Calculations on orthorhombic InSi2P (No. 63) with r2SCAN+rVV10 yield an E_form of -0.10 eV/atom. With r2SCAN+rVV10, we obtain for Nb2VGa2 (P4/mbm) an E_form of -0.36 eV/atom.